crystal; space group; case; functional; result
InSnSb; P3m1; -; r²SCAN-L; average DOS within approximately ±0.4 eV of the Fermi level 0.381 states/eV per atom
orthorhombic MgTi2O4; Cmcm; -; DFT (LDA); average DOS within approximately ±0.4 eV of the Fermi level 0.410 states/eV per atom
AlSe; Immm; -; DFT (r2SCAN); "average DOS within approximately ±0.4 eV of the Fermi level 0.385 states/eV per atom; highest phonon frequency at q = 0 for the cell used in the calculation 306.1 cm-1"
orthorhombic Ta4ZrNbW2Co4; Amm2; (001) in-plane biaxial strain of +1.5%; r²SCAN+SOC; "average DOS within approximately ±0.4 eV of the Fermi level 0.864 states/eV per atom; strain energy Es 6.166 meV atom⁻¹; average in-plane stress (tensile positive) 4.145 GPa"
rhombohedral PtAu; R-3m; -; r²SCAN+rVV10; average DOS within approximately ±0.4 eV of the Fermi level 0.615 states/eV per atom
tetragonal SrMg6Ga2; P4/mmm; -; DFT-PBEsol; "average DOS within approximately ±0.4 eV of the Fermi level 0.388 states/eV per atom; isotropic shear modulus μ (Hill approximation) 24.54 GPa; Hill-averaged Young's modulus 61.26 GPa; C11 72.35 GPa; C12 17.08 GPa; C13 33.11 GPa"
orthorhombic Ir2CuPtAl4; C222; -; HISS; "average DOS within approximately ±0.4 eV of the Fermi level 0.238 states/eV per atom; highest phonon frequency at q = 0 for the cell used in the calculation 489.2 cm-1; formation energy referenced to the Cmme phases of IrCuAl2 and IrPtAl2 -34.69 meV atom⁻¹"
rhombohedral ScMnFeCo3; R3m; -; DFT (LDA); "average DOS within approximately ±0.4 eV of the Fermi level 1.150 states/eV per atom; degree of spin polarisation around EF -33.87 %; largest single-site spin moment (m_max) 3.399 μ_B"